Calculated properties

Within HSE06, the (010) surface of RbK4F5 (C2/m) (7.6 Å film) is found to have an average distance from each atom to its closest neighbor of 2.572 Å, a geometric slab thickness excluding atomic radii of 5.921 Å and a shortest nearest-neighbor distance of 2.534 Å. Within r²SCAN+D3(BJ), monoclinic CaSrSCl2 (P2/m, No. 10) is found to have a formation energy from the elements of -2.70 eV per atom. Ag on the Hg site in tetragonal HgMgSi2P4 (I-4, No. 82) (1 out of 5) was studied in PBEsol+D3(BJ) (remark: doubtful: it includes the strain energy of another functional's geometry), where its ΔE_sub equals 0.74 eV. Au on the Mg site in B1 magnesium selenide (1 out of 16) was studied in PET-OMAD-S (machine-learned potential), where its ΔE_sub equals 3.68 eV. LaTaN2O (Pmc21) was studied in r²SCAN, where its formation energy from the elements equals -2.24 eV per atom. Within SevenNet-0 (machine-learned potential), rhombohedral Sn4SO7 (R3, No. 146) is found to have a transverse elastic wave velocity in the polycrystal of 1.820 km s⁻¹ and a Debye temperature (elastic) of 265.3 K. Within r²SCAN, a neutral Hf self-interstitial in hexagonal Hf3CaN4 (P63/mmc, No. 194) (48-atom simulation cell, with respect to the elemental phases) is found to have an E_form of 7.68 eV. A neutral S vacancy (6-fold site) in Ca6HfS8 (Fm-3m) (30-atom cell, from the pure elements) was studied in PET-OMat-S (machine-learned potential), where its E_form equals 4.70 eV. The (110) surface of chalcopyrite CuGaTe2 (I-42d) (8.5 Å film) was studied in PET-OMAD-S (machine-learned potential), where its surface formation energy equals 0.36 J/m^2. Within PBEsol, a (100)-cut slab of Rh7V3 (parent-cubic {110} orientation, thickness of about 13 Å, with replacement of the outermost rhodium by gold) is found to have an E_vac − EF of 4.40 eV. W on the Sc site in tetragonal Pt9Sc2Y (P4/mmm, No. 123) (1 out of 4) was studied in r²SCAN+rVV10, where its ΔE_sub equals 3.06 eV. monoclinic Pd6Ca2Sb (C2/m, No. 12) was studied in r²SCAN, where its average volume per atom equals 19.1 Å³ per atom.